Simulation summary

Q: What does r²SCAN give for an O atom (bonded to 1 In, 1 Ga and 2 Zn at 1.87 to 2.19 Å) in amorphous InGaZnO4 cooled from the melt at 270 K/ps (undefected host, quenched structure no. 3) (remark: such values missed their lab check; a learned potential made the glass)?
A: The quadrupole coupling C_Q of ¹⁷O is -2.05 MHz and the field-gradient asymmetry η is 0.70.